Computed values

We ran r²SCAN+SOC on Sc6PdSi2 (P31m) (remark: doubtful: the cell's symmetry or starting geometry may have kept it from a lower structure) and found that its density of states N(E) averaged over approximately E_F ± 0.4 eV is 1.203 states/eV per atom.
When a Cu atom occupying a Pd lattice site (next to 4 Ag and 8 Pd) in Pd4Ag (C2/m) (1 out of 28) is calculated with hybrid DFT (HSE06), the density of states N(E) averaged over approximately E_F ± 0.4 eV is 0.926 states/eV per atom.